DFT results

crystal	system	theory	remark	result
the reaction BHI2* → BI2* + H* on Cu(111)	-	optB88-vdW//rev-vdW-DF2	not checked against measurements	reaction energy (each species adsorbed separately) -0.42 eV
wurtzite GaN doped with 8.33% Y on the cation sites	film orientation (0001), 0% biaxial strain, Ga44Y4N48 simulation cell, one quasi-random structure	r2SCAN	not checked against measurements	electromechanical coupling kt² 3.2 %
tetragonal (P42/nmc) Hf0.5Zr0.5O2 with Mg on 9.38% of the cation sites and compensating vacancies on 4.69% of the O sites	stress-free, one quasi-random Zr15Hf14Mg3O61 cell	PBEsol	the same calculation in r2SCAN+rVV10 missed its lab check	energy relative to the polar Pca21 phase -18.8 meV per formula unit
amorphous SiO2 with 4.1 OH per nm²	MoO2Cl2 adsorbed on a full inhibitor layer of benzotriazole (bound by benzotriazole + OH* → C6H4N3* + H2O; 2.1 per nm²), less one molecule per cell,, 1.45 nm² cell	r²SCAN+rVV10	a better pose may have been missed; one patch of a glass that a learned potential made; the reference layer relaxed to a lower form; the slab has a lower form	shortest distance from the molecule's Cl to the surface's H 2.34 Å; shortest distance from the molecule's Mo to the surface's O 2.40 Å; height of the precursor's Mo above the undisturbed layer's top heavy atom -0.2 Å; net Bader charge of the adsorbed molecule -0.07 e
AlN (0001) face bearing NH3 on one in four first-layer Al atoms and NH2 on all the others, once Br has displaced 6.0 NH2/nm²	reaction NH2(surface) + HBr(g) → Br(surface) + NH3(g), 1.00 nm^2 surface supercell	rev-vdW-DF2//r²SCAN+rVV10	not checked against measurements; a rebuilt layer, which a real surface needn't reach; the polar slab has an unscreened field	mean reaction energy (from zero up to this coverage) -0.61 eV; mean reaction energy (from 3.0 per nm² up to this coverage) -0.39 eV
pair of neutral Ti and As atoms in vacuum	lowest-energy state found, zero impact parameter, as a function of c.m. collision energy	scalar-relativistic Hartree-Fock	not checked against measurements	distance of closest approach (at 3 eV) 1.908 Å; distance of closest approach (at 10 eV) 1.603 Å; distance of closest approach (at 30 eV) 1.322 Å; distance of closest approach (at 100 eV) 1.031 Å; distance of closest approach (at 300 eV) 0.776 Å; distance of closest approach (at 1000 eV) 0.536 Å
a-InGaZnO4 (low density, 4.75 g/cc)	O atom (bonded to 1 In, 1 Ga and 1 Zn; 3.17 Å from the defect) at an O vacancy (charge +2; the missing O was bonded to 1 In and 2 Ga; nearest metals In at 2.5 Å, Ga at 2.6 Å, Ga at 2.8 Å, Zn at 3.3 Å and Zn at 3.3 Å)	LAK on r²SCAN geometries	such values missed their lab check; a learned potential made the glass	quadrupole coupling C_Q of ¹⁷O 5.54 MHz
bare Ru(0001) surface	one impact of a neutral 25 eV Ar atom, normal incidence, aimed 0.1 Å from the center of the widest gap in the top layer, impact parameters 1.46 and 1.58 Å to two top-layer Ru atoms, slab temperature 0 K, depth measured from the topmost host atom (negative above it)	r²SCAN molecular dynamics	one trajectory, not a mean	kinetic energy of the slab (at 1.2 fs) 0.00 eV; kinetic energy of the slab (at 7.1 fs) 0.00 eV; kinetic energy of the slab (at 13 fs) 0.00 eV; kinetic energy of the slab (at 19 fs) 0.01 eV; kinetic energy of the slab (at 25.4 fs) 0.11 eV; kinetic energy of the slab (at 31.5 fs) 1.37 eV
a 4-atom Ti cluster on bare WC(0001), ending in W	lowest heaped or upright form	r²SCAN+rVV10	the program warned about an electronic state	shortest Ti-Ti distance within the cluster 2.73 Å; shortest distance to a surface W atom 2.72 Å; net Bader charge on the cluster 1.97 e; net Hirshfeld spin moment on the cluster 5.3 μB; adhesion energy against the free cluster frozen in this shape (positive if bound) 10.84 eV
Al(CH3CH(CH2)CH3)F2/RuAl(100) (Al-terminated)	-	detailed balance with unit sticking on RPBE//rev-vdW-DF2	the same calculation in rev-vdW-DF2 missed its lab check on binding energies	log10 of the desorption rate constant in s⁻¹ (200 °C) 1.9; log10 of the desorption rate constant in s⁻¹ (300 °C) 4.7; log10 of the desorption rate constant in s⁻¹ (400 °C) 6.7
Si0.5Ge0.5(100) 2×1 with a single H bonded to each dimer atom	etch step (*Si)2(*SiH)GeF + HF(g) → (*Si)(*SiH)GeF2 + *SiH (HF breaking the Ge-Si back bond), bonded neighbors of one Ge in the initial state: F (1.76 Å), Si (2.40 Å), Si (2.41 Å), Si (2.45 Å), lateral cell area 1.22 nm²	transition-state theory on ωB97M-V//r²SCAN+rVV10	r2SCAN+rVV10 missed its lab check on barriers; one random arrangement of the alloy	log10 of the rate of crossing the barrier in s⁻¹ (from the gas at 1 Torr, per free site, 25 °C) -21.4; log10 of the rate of crossing the barrier in s⁻¹ (from the gas at 1 Torr, per free site, 250 °C) -10.9; log10 of the rate of crossing the barrier in s⁻¹ (from the gas at 1 Torr, per free site, 600 °C) -5.2; log10 of the rate constant of crossing the barrier in s⁻¹ (from the adsorbed state, 25 °C) -20.2; log10 of the rate constant of crossing the barrier in s⁻¹ (from the adsorbed state, 250 °C) -6.1; log10 of the rate constant of crossing the barrier in s⁻¹ (from the adsorbed state, 600 °C) 1.4
amorphous In-Ga-Zn oxide (In:Ga:Zn = 4:1:1)	In atom (neighbours O at 2.13, 2.13, 2.14 and 2.14 Å; H at 1.83 Å; nearest metal Zn at 3.16 Å; 1.83 Å from the defect) at interstitial H (charge -1; as H on metal; nearest metals In at 1.8 Å, Zn at 2.1 Å, In at 2.6 Å, Zn at 2.8 Å and In at 3.0 Å)	r²SCAN ΔSCF	not checked against measurements; a learned potential made the glass; usually not the lowest form at this charge; without the cell's charged background, about 0.2 eV higher per unit of positive charge	core-level In 3d binding-energy shift (relative to its element's mean in the defect-free film) -0.06 eV
the gas-phase dissociative ionization e⁻ + BMe2(iPr) → BMe2 + iPr⁺ + 2 e⁻	-	ωB97M-V//ωB97X-D3(BJ)	not checked against measurements	thermochemical threshold energy at 0 K 11.37 eV
gas-phase dissociative ionization e⁻ + GaCl2(NMe2) → GaCl(NMe2)⁺ + Cl + 2 e⁻	-	CCSD(T)//ωB97X-D3(BJ)	not checked against measurements	thermochemical threshold energy at 0 K 11.61 eV
the reaction MoO2(acac)* → MoO2* + acac* on Mo(111)	acac: acetylacetonate	harmonic transition-state theory on rev-vdW-DF2	this method missed its lab check on barriers; an earlier saddle may be higher; no saddle, and the path may rise further	log10 of the forward rate constant in s⁻¹ (200 °C) 7.5; log10 of the forward rate constant in s⁻¹ (300 °C) 8.5; log10 of the forward rate constant in s⁻¹ (400 °C) 9.2; log10 of the backward rate constant in s⁻¹ (300 °C, per site at unit coverages) 2.9
bare TiN(100)	reaction [C4H9S]* + MoCp2H2 → H* + [C4H9S]MoH(C5H5)2 (MoCp2H2 = bis(cyclopentadienyl)dihydridomolybdenum) at a full inhibitor layer of butanethiol (bound by BuSH → C4H9S* + ½ H2; 5.6 per nm²), less one molecule per cell,, 1.78 nm² cell	r²SCAN+rVV10	not checked against measurements; a higher saddle may lie on the way; from a constrained structure, not a true saddle; the reference layer relaxed to a lower form	transition-state energy (relative to the separated reactants) 2.26 eV; activation barrier (from the adsorbed state) 2.76 eV